DFT results

crystal; space group; system; method; remark; acceptor ionization energy (0/1-) [eV]; ∂(ε(0/-1) − E_VBM)/∂P [meV/GPa]; pressure coefficient of the (0/-1) transition level relative to the conduction band, as depth below the CBM [meV/GPa]
o-hafnium dioxide; Pca2₁, no. 29; Ti–Si defect pair (Ti_Hf–Si_Hf), in its lowest form at each charge; r²SCAN; not checked against measurements; 3.41; 3; 8